Calculated properties

orthorhombic zirconium ruthenium phosphide, r2SCAN structure, axes b < a < c by HSE06 hybrid DFT -> ballistic conductance per area (across the (001) plane) 0.455 ×10¹⁵ S/m², ballistic conductance per area (across the (100) plane) 0.383 ×10¹⁵ S/m², ballistic conductance per area (across the (010) plane) 0.408 ×10¹⁵ S/m², ballistic conductance per area (across the (110) plane) 0.371 ×10¹⁵ S/m², ballistic conductance per area (across the (101) plane) 0.434 ×10¹⁵ S/m², ballistic conductance per area (across the (011) plane) 0.430 ×10¹⁵ S/m²
NaCl-type lanthanum bismuthide, r2SCAN structure by HSE06 hybrid DFT (remark: without dispersion, so weakly bound layers or chains may lie too far apart; its Fermi surface is small, so slight doping could change this greatly) -> ballistic conductance per area (across the (001) plane) 0.0439 ×10¹⁵ S/m², ballistic conductance per area (across the (110) plane) 0.0452 ×10¹⁵ S/m², ballistic conductance per area (across the (111) plane) 0.0461 ×10¹⁵ S/m²
intermetallic Sr2Pd2Al (Fdd2, orthorhombic), r2SCAN structure, axes c < a < b by r²SCAN + SOC -> ballistic conductance per area (across the (001) plane) 0.195 ×10¹⁵ S/m², ballistic conductance per area (across the (100) plane) 0.220 ×10¹⁵ S/m², ballistic conductance per area (across the (010) plane) 0.303 ×10¹⁵ S/m², ballistic conductance per area (across the (110) plane) 0.248 ×10¹⁵ S/m², ballistic conductance per area (across the (101) plane) 0.208 ×10¹⁵ S/m², ballistic conductance per area (across the (011) plane) 0.218 ×10¹⁵ S/m²
intermetallic Y3Pd4 (R-3, rhombohedral), r2SCAN structure by DFT (PBEsol) -> ballistic conductance per area (across the (0001) plane) 0.324 ×10¹⁵ S/m², ballistic conductance per area (across the (10-10) plane) 0.285 ×10¹⁵ S/m², ballistic conductance per area (across the (11-20) plane) 0.285 ×10¹⁵ S/m², ballistic conductance per area (across the (10-11) plane) 0.314 ×10¹⁵ S/m²
yttrium iridium boride YIr4B4 (P42/n, tetragonal), r2SCAN structure by r²SCAN + SOC -> ballistic conductance per area (across the (001) plane) 0.344 ×10¹⁵ S/m², ballistic conductance per area (across the (100) plane) 0.155 ×10¹⁵ S/m², ballistic conductance per area (across the (110) plane) 0.158 ×10¹⁵ S/m², ballistic conductance per area (across the (101) plane) 0.317 ×10¹⁵ S/m², ballistic conductance per area (across the (111) plane) 0.294 ×10¹⁵ S/m²
intermetallic Sr2Pt2Cd (Immm, orthorhombic), r2SCAN structure, axes a < b < c by LAK -> ballistic conductance per area (across the (111) plane) 0.499 ×10¹⁵ S/m²
α-BaAl2Ge2, r2SCAN structure, axes b < a < c by r²SCAN + SOC (remark: its Fermi surface is small, so slight doping could change this greatly) -> ballistic conductance per area (across the (001) plane) 0.0146 ×10¹⁵ S/m², ballistic conductance per area (across the (100) plane) 0.0232 ×10¹⁵ S/m², ballistic conductance per area (across the (010) plane) 0.0351 ×10¹⁵ S/m², ballistic conductance per area (across the (110) plane) 0.0341 ×10¹⁵ S/m², ballistic conductance per area (across the (101) plane) 0.0205 ×10¹⁵ S/m², ballistic conductance per area (across the (011) plane) 0.0333 ×10¹⁵ S/m²
tungsten cobalt boride W2CoB2 (Immm, orthorhombic) by RPBE (remark: not checked against measurements) -> ballistic conductance per area (across the (111) plane) 0.692 ×10¹⁵ S/m², ballistic conductance per area (mean over all planes) 0.674 ×10¹⁵ S/m²
intermetallic Y3Zn11 (Immm, orthorhombic), r2SCAN structure, axes a < b < c by r²SCAN + SOC -> ballistic conductance per area (across the (001) plane) 0.410 ×10¹⁵ S/m², ballistic conductance per area (across the (100) plane) 0.569 ×10¹⁵ S/m², ballistic conductance per area (across the (010) plane) 0.385 ×10¹⁵ S/m², ballistic conductance per area (across the (110) plane) 0.546 ×10¹⁵ S/m², ballistic conductance per area (across the (101) plane) 0.559 ×10¹⁵ S/m², ballistic conductance per area (across the (011) plane) 0.409 ×10¹⁵ S/m²
antimony (Pm-3m, cubic), r2SCAN structure by HSE06 hybrid DFT (remark: without dispersion, so weakly bound layers or chains may lie too far apart; the lattice has imaginary phonons at 295 K in one or more functionals) -> ballistic conductance per area (across the (001) plane) 0.894 ×10¹⁵ S/m², ballistic conductance per area (across the (110) plane) 1.06 ×10¹⁵ S/m², ballistic conductance per area (across the (111) plane) 1.17 ×10¹⁵ S/m²
beta-brass (CuZn) by LAK (remark: not checked against measurements) -> ballistic conductance per area (across the (001) plane) 1.03 ×10¹⁵ S/m², ballistic conductance per area (across the (110) plane) 1.02 ×10¹⁵ S/m², ballistic conductance per area (across the (111) plane) 1.08 ×10¹⁵ S/m², ballistic conductance per area (mean over all planes) 1.04 ×10¹⁵ S/m²
intermetallic KGa (Pnma, orthorhombic), r2SCAN structure, axes b < c < a by LAK -> ballistic conductance per area (across the (001) plane) 0.0433 ×10¹⁵ S/m², ballistic conductance per area (across the (100) plane) 0.0377 ×10¹⁵ S/m², ballistic conductance per area (across the (010) plane) 0.257 ×10¹⁵ S/m², ballistic conductance per area (across the (110) plane) 0.235 ×10¹⁵ S/m², ballistic conductance per area (across the (101) plane) 0.0441 ×10¹⁵ S/m², ballistic conductance per area (across the (011) plane) 0.211 ×10¹⁵ S/m²
CsCl-type ruthenium monosilicide (Pm-3m, cubic), r2SCAN structure by LAK -> ballistic conductance per area (across the (001) plane) 0.434 ×10¹⁵ S/m², ballistic conductance per area (across the (110) plane) 0.431 ×10¹⁵ S/m², ballistic conductance per area (across the (111) plane) 0.436 ×10¹⁵ S/m²
HfRh3 (Pm-3m) by DFT (PBEsol) (remark: not checked against measurements) -> ballistic conductance per area (across the (001) plane) 1.05 ×10¹⁵ S/m², ballistic conductance per area (across the (110) plane) 1.05 ×10¹⁵ S/m², ballistic conductance per area (across the (111) plane) 1.07 ×10¹⁵ S/m², ballistic conductance per area (mean over all planes) 1.06 ×10¹⁵ S/m²
intermetallic OsAl (Pm-3m, cubic), r2SCAN structure by LAK -> ballistic conductance per area (across the (001) plane) 1.25 ×10¹⁵ S/m², ballistic conductance per area (across the (110) plane) 1.34 ×10¹⁵ S/m², ballistic conductance per area (across the (111) plane) 1.36 ×10¹⁵ S/m²
lutetium nickel phosphide Lu2Ni12P7 (P-6, hexagonal), r2SCAN structure by LAK -> ballistic conductance per area (across the (0001) plane) 0.422 ×10¹⁵ S/m², ballistic conductance per area (across the (10-10) plane) 0.162 ×10¹⁵ S/m², ballistic conductance per area (across the (11-20) plane) 0.164 ×10¹⁵ S/m², ballistic conductance per area (across the (10-11) plane) 0.389 ×10¹⁵ S/m²
intermetallic LuPtGa (Pnma, orthorhombic), r2SCAN structure, axes b < a < c by r²SCAN + SOC -> ballistic conductance per area (across the (001) plane) 0.312 ×10¹⁵ S/m², ballistic conductance per area (across the (100) plane) 0.547 ×10¹⁵ S/m², ballistic conductance per area (across the (010) plane) 0.494 ×10¹⁵ S/m², ballistic conductance per area (across the (110) plane) 0.531 ×10¹⁵ S/m², ballistic conductance per area (across the (101) plane) 0.492 ×10¹⁵ S/m², ballistic conductance per area (across the (011) plane) 0.459 ×10¹⁵ S/m²
B2 LiTl, r2SCAN structure by HSE06 hybrid DFT -> ballistic conductance per area (across the (001) plane) 0.773 ×10¹⁵ S/m², ballistic conductance per area (across the (110) plane) 0.864 ×10¹⁵ S/m², ballistic conductance per area (across the (111) plane) 0.923 ×10¹⁵ S/m²
lutetium nickel boride LuNi4B (P6/mmm, hexagonal) by HSE06 hybrid DFT (remark: not checked against measurements; this method has a lower state, which isn't used) -> ballistic conductance per area (across the (0001) plane) 0.624 ×10¹⁵ S/m², ballistic conductance per area (across the (10-10) plane) 0.322 ×10¹⁵ S/m², ballistic conductance per area (across the (11-20) plane) 0.328 ×10¹⁵ S/m², ballistic conductance per area (across the (10-11) plane) 0.466 ×10¹⁵ S/m², ballistic conductance per area (mean over all planes) 0.462 ×10¹⁵ S/m²
beta-ZrNiH (Cmcm, orthorhombic), r2SCAN structure, axes a < c < b by HSE06 hybrid DFT -> ballistic conductance per area (across the (001) plane) 0.773 ×10¹⁵ S/m², ballistic conductance per area (across the (100) plane) 0.892 ×10¹⁵ S/m², ballistic conductance per area (across the (010) plane) 0.358 ×10¹⁵ S/m², ballistic conductance per area (across the (110) plane) 0.855 ×10¹⁵ S/m², ballistic conductance per area (across the (101) plane) 0.844 ×10¹⁵ S/m², ballistic conductance per area (across the (011) plane) 0.735 ×10¹⁵ S/m²
lanthanum silver silicide LaAg2Si2 (I4/mmm, tetragonal), r2SCAN structure by LAK -> ballistic conductance per area (across the (001) plane) 0.350 ×10¹⁵ S/m², ballistic conductance per area (across the (100) plane) 0.349 ×10¹⁵ S/m², ballistic conductance per area (across the (110) plane) 0.337 ×10¹⁵ S/m², ballistic conductance per area (across the (101) plane) 0.356 ×10¹⁵ S/m², ballistic conductance per area (across the (111) plane) 0.347 ×10¹⁵ S/m²
intermetallic Sc5Rh2In4 (Pbam, orthorhombic), r2SCAN structure, axes c < a < b by r2SCAN meta-GGA -> ballistic conductance per area (across the (111) plane) 0.411 ×10¹⁵ S/m²
PtSbS (P213, cubic), r2SCAN structure by HSE06 hybrid DFT -> ballistic conductance per area (across the (001) plane) 0.244 ×10¹⁵ S/m², ballistic conductance per area (across the (110) plane) 0.238 ×10¹⁵ S/m², ballistic conductance per area (across the (111) plane) 0.238 ×10¹⁵ S/m²
SrNi12B6 (R-3m), r2SCAN structure by HSE06 hybrid DFT -> ballistic conductance per area (across the (0001) plane) 0.483 ×10¹⁵ S/m², ballistic conductance per area (across the (10-10) plane) 0.491 ×10¹⁵ S/m², ballistic conductance per area (across the (11-20) plane) 0.483 ×10¹⁵ S/m², ballistic conductance per area (across the (10-11) plane) 0.476 ×10¹⁵ S/m²
Heusler ScPd2Ga, r2SCAN structure by r2SCAN meta-GGA (remark: the lattice has imaginary phonons at 295 K in one or more functionals) -> ballistic conductance per area (across the (001) plane) 0.717 ×10¹⁵ S/m², ballistic conductance per area (across the (110) plane) 0.791 ×10¹⁵ S/m², ballistic conductance per area (across the (111) plane) 0.844 ×10¹⁵ S/m²
lanthanum rhodium germanide LaRhGe2 (Cmcm, orthorhombic), r2SCAN structure, axes c < a < b by LAK -> ballistic conductance per area (across the (111) plane) 0.586 ×10¹⁵ S/m²
hafnium germanide Hf2Ge (I4/mcm, tetragonal), r2SCAN structure by r2SCAN meta-GGA -> ballistic conductance per area (across the (001) plane) 0.543 ×10¹⁵ S/m², ballistic conductance per area (across the (100) plane) 0.277 ×10¹⁵ S/m², ballistic conductance per area (across the (110) plane) 0.279 ×10¹⁵ S/m², ballistic conductance per area (across the (101) plane) 0.479 ×10¹⁵ S/m², ballistic conductance per area (across the (111) plane) 0.440 ×10¹⁵ S/m²
Lu5Si3 (P63/mcm), r2SCAN structure by r2SCAN meta-GGA -> ballistic conductance per area (across the (0001) plane) 0.228 ×10¹⁵ S/m², ballistic conductance per area (across the (10-10) plane) 0.196 ×10¹⁵ S/m², ballistic conductance per area (across the (11-20) plane) 0.197 ×10¹⁵ S/m², ballistic conductance per area (across the (10-11) plane) 0.222 ×10¹⁵ S/m²
hafnium nickel antimonide Hf5NiSb3 (P63/mcm, hexagonal), r2SCAN structure by r2SCAN meta-GGA -> ballistic conductance per area (across the (0001) plane) 0.607 ×10¹⁵ S/m², ballistic conductance per area (across the (10-10) plane) 0.275 ×10¹⁵ S/m², ballistic conductance per area (across the (11-20) plane) 0.275 ×10¹⁵ S/m², ballistic conductance per area (across the (10-11) plane) 0.511 ×10¹⁵ S/m²
intermetallic LaCuSn (P63/mmc, hexagonal), r2SCAN structure by HSE06 hybrid DFT -> ballistic conductance per area (across the (0001) plane) 0.0800 ×10¹⁵ S/m², ballistic conductance per area (across the (10-10) plane) 0.142 ×10¹⁵ S/m², ballistic conductance per area (across the (11-20) plane) 0.146 ×10¹⁵ S/m², ballistic conductance per area (across the (10-11) plane) 0.138 ×10¹⁵ S/m²
intermetallic Lu2Ni2In (Cmmm, orthorhombic), r2SCAN structure, axes c < a < b by r2SCAN meta-GGA -> ballistic conductance per area (across the (001) plane) 0.549 ×10¹⁵ S/m², ballistic conductance per area (across the (100) plane) 0.630 ×10¹⁵ S/m², ballistic conductance per area (across the (010) plane) 0.314 ×10¹⁵ S/m², ballistic conductance per area (across the (110) plane) 0.624 ×10¹⁵ S/m², ballistic conductance per area (across the (101) plane) 0.682 ×10¹⁵ S/m², ballistic conductance per area (across the (011) plane) 0.554 ×10¹⁵ S/m²
L12 TiIr3 (Pm-3m) by TASK (remark: not checked against measurements) -> ballistic conductance per area (across the (001) plane) 0.962 ×10¹⁵ S/m², ballistic conductance per area (across the (110) plane) 0.917 ×10¹⁵ S/m², ballistic conductance per area (across the (111) plane) 0.930 ×10¹⁵ S/m², ballistic conductance per area (mean over all planes) 0.936 ×10¹⁵ S/m²